Computed values

With r2SCAN+rVV10, we obtain for HfSiTe (space group P4/nmm) an imaginary part of the interband dielectric function at 0.5 eV of 36, an imaginary part of the interband dielectric function at 0.75 eV of 11, an imaginary part of the interband dielectric function at 1 eV of 6.0, an imaginary part of the interband dielectric function at 1.25 eV of 6.6, an imaginary part of the interband dielectric function at 1.5 eV of 7.4 and an imaginary part of the interband dielectric function at 2 eV of 9.3. Calculations on Tl2Cd3Br8 (space group C2/m) with r2SCAN+rVV10 yield a first-neighbor distance r(Cd–Br) of 2.74 Å and a first-neighbor distance r(Tl–Br) of 3.22 Å. Calculations on Mg5Au3 (space group I4/mcm) with r2SCAN meta-GGA yield a Fermi-level DOS including spin-orbit effects of 0.31 per eV per atom. With HSE06 hybrid DFT, we obtain for CsNaThF6 (space group P-3) a theoretical bandgap of 8.95 eV. Calculations on NaScBr3 (space group P-1, #2) with HSE06 hybrid DFT yield a maximum absolute site-projected moment within Sc spheres of 0.61 μ_B. Calculations on TlRu(HF2)F4 (space group P1, #1) with r2SCAN meta-GGA yield a distance to the convex hull of 22 meV atom⁻¹, an atomization energy per atom of 3.70 eV/atom, a ρ of 5.09 g/cm³ and a formation enthalpy with spin-orbit coupling of -1.904 eV/atom. With r2SCAN meta-GGA, we obtain for Mn8Co (space group I4/mmm, #139) an electron occupation of the 3d subshell per manganese atom of 5.6, a normalized first moment of the occupied Mn 3d projected density of states about EF of -3.42 eV, an electron occupation of the 3d subshell per cobalt atom of 7.9 and a normalized first moment of the occupied Co 3d projected density of states about EF of -2.21 eV. Calculations on lanthanum monogermanide (LaGe) (space group Cmcm, #63) with r2SCAN meta-GGA (remark: metallic, and in good metals electrons carry most of the heat) yield an electronic thermal conductivity from the Wiedemann–Franz law at 300 K of 11 W/m-K, a ratio of bulk modulus to shear modulus of 1.82, a longitudinal acoustic velocity of 4.15 km s⁻¹, a vt of 2.34 km s⁻¹, a vm of 2.60 km s⁻¹, a θ_Debye of 258 K and a minimum lattice thermal conductivity κ_min of 0.55 W/m-K. With r2SCAN meta-GGA, we obtain for Hf4AuIn (space group P4/mmm, #123) a first-neighbor distance r(Hf–Au) of 2.96 Å, a minimum Hf–Hf interatomic distance of 3.08 Å and a minimum In–In interatomic distance of 3.16 Å. Calculations on gadolinium titanate (Gd2Ti2O7) (space group C2/m, #12) with r2SCAN meta-GGA yield a stiffness matrix element C11 of 167 GPa, a stiffness matrix element C12 of 107 GPa, a stiffness matrix element C13 of 106 GPa, a stiffness matrix element C22 of 146 GPa, a stiffness matrix element C23 of 96.5 GPa and a stiffness matrix element C33 of 167 GPa. With r2SCAN+rVV10 shifted to the HSE06 gap, we obtain for K2PmSmSe4 (space group P2/m, #10) (remark: 4f levels left out) a theoretical onset–gap separation (E_onset − E_gap) of 0.63 eV, an optical absorption edge at 10 μm⁻¹ (direct transitions only) of 3.38 eV, an absorption coefficient at 589 nm from direct transitions of 0.00 per μm and an ideal solar cell efficiency η (thickness L = 0.5 μm, direct absorption) of 2.0 %. Calculations on CsRbSiSeS2 (space group C2/m, #12) with r2SCAN+rVV10 yield a first-neighbor distance r(Si–S) of 2.07 Å, a first-neighbor distance r(Si–Se) of 2.22 Å, a first-neighbor distance r(Rb–S) of 3.32 Å and a first-neighbor distance r(Cs–S) of 3.51 Å. With r2SCAN+U, we obtain for Co3O3(PO4) (space group R3m, #160) a VB1–VB2 splitting in the spin channel of the VBM of 0.07 eV. With r2SCAN+rVV10, we obtain for BaIr (space group P63/mmc, #194) a color coordinate L* of 67, a colour parameter a* of 0.00, a b* value of -1 and a C*ab of 1. With r2SCAN+rVV10, we obtain for C17H14NOP (space group P-1, #2) an E(VB) − E(VB−1) of 0.00 eV. Calculations on Y2Pd5In (space group I4mm) with r2SCAN meta-GGA yield a first-neighbor distance r(Pd–In) of 2.78 Å, a minimum Pd–Pd interatomic distance of 2.81 Å and a first-neighbor distance r(Y–Pd) of 2.86 Å. With r2SCAN meta-GGA, we obtain for SrDySi4N7 (space group P63mc, #186) an E(VB) − E(VB−1) of 0.33 eV. Calculations on Zr6In2N (space group Fm-3m, #225) with r2SCAN meta-GGA yield a DOS at EF of 0.91 per eV per atom. Calculations on CoNi8 (space group I4/mmm, #139) with r2SCAN meta-GGA yield an imaginary part of the interband dielectric function at 0.5 eV of 84, an imaginary part of the interband dielectric function at 0.75 eV of 46, an imaginary part of the interband dielectric function at 1 eV of 30, an imaginary part of the interband dielectric function at 1.25 eV of 31, an imaginary part of the interband dielectric function at 1.5 eV of 27 and an imaginary part of the interband dielectric function at 2 eV of 22. With r2SCAN meta-GGA, we obtain for Ir2PdAl8 (space group Immm, #71) an electron occupation of the 5d subshell per iridium atom of 8.2, a normalized first moment of the occupied Ir 5d projected density of states about EF of -3.99 eV, an electron occupation of the 4d subshell per palladium atom of 9.3, a normalized first moment of the occupied Pd 4d projected density of states about EF of -4.76 eV, an electron occupation of the 3p subshell per aluminum atom of 2.1 and a normalized first moment of the occupied Al 3p projected density of states about EF of -4.92 eV. Calculations on pyrochlore Sm2Tc2O7 with r2SCAN meta-GGA yield a K0 of 201 GPa. Calculations on TaTe2Br6 (space group P-1, #2) with r2SCAN+rVV10 yield a stiffness matrix element C45 of -1.7 GPa, a stiffness matrix element C46 of 0.0 GPa and a stiffness matrix element C56 of 1.2 GPa. Calculations on Na2AcNpO6 (space group P21/c) with r2SCAN meta-GGA yield a spacing of the two lowest CBs of 0.00 eV, an effective hole mass of 4.0 m₀, a hole density-of-states effective mass of 7.2 m₀, a Nv at 300 K of 4.9e+20 cm⁻³ and an E(VB) − E(VB−1) of 0.00 eV. Calculations on TlMnCl4 (space group Cccm) with HSE06 hybrid DFT yield a theoretical minimum vertical gap between the valence and conduction bands of 1.43 eV and a theoretical SOC-corrected band gap of 1.42 eV.